Simulation summary

Task: estimate the transition-state theory on RPBE//r2SCAN+rVV10 result for the etch step (*O)3Si(NH2) + H2O(g) → (*O)2Si(NH2)(OH) + *OH (H2O breaking the Si-O back bond) on SiO2(101) surface in the α-cristobalite phase with a silanol number of 4.9 OH/nm² (single silanols) (simulation cell of 1.63 nm²) (remark: r2SCAN+rVV10 missed its lab check on barriers).
Answer: log10(k/s⁻¹) for barrier crossing from the adsorbed state at 25 °C -20.2, log10(k/s⁻¹) for barrier crossing from the adsorbed state at 250 °C -6.2 and log10(k/s⁻¹) for barrier crossing from the adsorbed state at 600 °C 1.2